First-principles data

GGA-PBEsol run on TaMoFe4, (10-10) film, about 8 Å thick, with Mn for the outermost Fe finished: vacuum work function = 4.42 eV